| crystal | symmetry | system | theory | result |
|---|---|---|---|---|
| Pd8InAl2 | C2/m | (100) surface, 19.3 Å film | r2SCAN | work function 4.51 eV |
| Al5AgTi2 | P4/mmm, tetragonal | Fe(Al) defect (next to 8 Al and 4 Ti), 1 out of 20 | HSE06 | density of states within about 0.4 eV of the Fermi level 0.315 states/eV per atom; spin polarisation near the Fermi level 2.19 %; net spin moment of the cell 2.451 μB; largest spin moment on one atom 2.958 μB |